Computed values

According to RPBE//r²SCAN+rVV10, the etch step (*O)3Si(OH) + HCl(g) → (*O)2SiCl(OH) + *OH (HCl breaking the Si-O back bond) on amorphous SiO2 (4.1 OH/nm²) (initial Si site coordination: 4 O at 1.59/1.61/1.64/1.65 Å, A_cell = 1.45 nm²) (remark: not checked against measurements; one patch of a glass that a learned potential made; one site of one small amorphous model; the surface is metastable, as it has a lower form) has an adsorption energy of the reactant in the initial state, negative when bound of -0.17 eV, a reaction energy from the separated reactants to the product of 1.02 eV and a reaction energy ΔE = E(product) − E(separated reactants), most favorable site found of -0.72 eV.